crystal & symmetry & method & result \\
\hline
Na2ZrGe2O7 & P-1 & r2SCAN & Na RMS displacement per axis at 0 K 0.071 Å; Zr RMS displacement per axis at 0 K 0.034 Å; Ge RMS displacement per axis at 0 K 0.036 Å; O RMS displacement per axis at 0 K 0.061 Å \\
Y2Ag2Te3Se & Cm & r2SCAN & powder d$_{eff}$ 28.1 pm/V; maximum SHG coefficient d for parallel pump and harmonic polarizations 42.6 pm/V; Miller's delta 0.047 pm/V \\